At the r2SCAN meta-GGA level, Ba2Ir2Sn [C2/c] shows a shear modulus of 28.3 GPa, a Young's modulus of elasticity of 74.4 GPa, a Poisson ratio of 0.32, a crystallographic density Dx of 9.55 g cm⁻³, a bulk modulus (K) of 66.0 GPa and a universal anisotropy index (5G_V/GR + KV/KR − 6) of 0.28. At the r2SCAN meta-GGA level, silicon disulfide (SiS2) [Pna21] shows a shear modulus of 23.8 GPa, a Young's modulus of elasticity of 56.1 GPa, a Poisson ratio of 0.18, a crystallographic density Dx of 2.30 g cm⁻³, a bulk modulus (K) of 27.9 GPa and a universal anisotropy index (5G_V/GR + KV/KR − 6) of 1.5. When SiS2 (orthorhombic, Ibam) is measured, the density is 2.02 g/cm³.